According to r2SCAN, LiNb10O18(010) (P21/c, no. 14) (terminated by a half-occupied layer of O over Nb, 2 Nb, 2 Nb, LiO8, 2 Nb, 2 Nb, Nb, 10 O and Nb) has an E_surf of 1.32 J m-2.
At the r2SCAN level, silicon dioxide(100) (C2/c, no. 15) (terminated by SiO over O) shows an E_surf of 1.68 J m-2. In experiments on SiO2 (amorphous), the mean surface energy is 0.27 J/m² (surface enthalpy).
At the r2SCAN level, AgAl3As2Se2(001) (P-4m2, no. 115) (terminated by a half-occupied layer of Ag over Se) shows an E_surf of 0.34 J m-2.
At the r2SCAN level, the (110) surface of Ag2AuSiS4 (I-42m) (ending in half a plane of Ag over S) shows an E_surf of 0.34 J m-2.
According to r2SCAN, rhombohedral K2LiAlF6(11-20) (terminated by 2 F over K2LiAlF2) has an E_surf of 0.49 J m-2.
According to r2SCAN, dihafnium nitride(100) (Pnnm, no. 58) (terminated by a half-occupied layer of N over Hf) has an E_surf of 2.53 J m-2.
According to r2SCAN, rhombohedral CuTi2S4(0001) (terminated by a half-occupied layer of Ti over Cu and 4 S) has an E_surf of 0.86 J m-2.
At the r2SCAN+rVV10 level, Sb2SeS2(10-14) (R-3m, no. 166) (terminated by Sb over S) shows an E_surf of 0.33 J m-2.
According to r2SCAN+U, InCrF6(01-12) (R-3, no. 148) (terminated by F over 2 F) has an E_surf of 0.79 J m-2.
At the r2SCAN level, CsUO2(SeO3)Cl(010) (P21/c, no. 14) (terminated by a half-occupied layer of Cs over O, Cl, 2 O, USe, O, O, O, O, USe, 2 O, Cl, O, 2 Cs and O) shows an E_surf of 0.30 J m-2.
At the r2SCAN level, CuBSeS(012) (I212121, no. 24) (terminated by S over Cu2B2Se2) shows an E_surf of 0.39 J m-2.
At the r2SCAN level, iron monoboride(001) (I41/amd, no. 141) (terminated by Fe over B) shows an E_surf of 2.43 J m-2.
According to r2SCAN+U, CaMnSi2O6(010) (C2/c, no. 15) (terminated by 2 O over Ca) has an E_surf of 0.96 J m-2.
According to r2SCAN, BWO(100) (Aea2, no. 41) (terminated by a half-occupied layer of O over O, Bi, W, Bi, O and 4 O) has an E_surf of 0.79 J m-2.
According to r2SCAN+U, kotoite-type manganese orthoborate(001) (terminated by Mn over 2 O) has an E_surf of 0.99 J m-2.
At the r2SCAN level, hafnium titanate(110) (I41md, no. 109) (terminated by 2 O over HfTi) shows an E_surf of 1.11 J m-2.